revPBE+D3 gives CsRbCd2F6 (space group Fm-3m) (remark: doubtful: the cell and its end members may not have kept one structure) a CsCdF3–RbCdF3 mixing energy (Pm-3m endmembers as reference) of 2.075 meV per atom.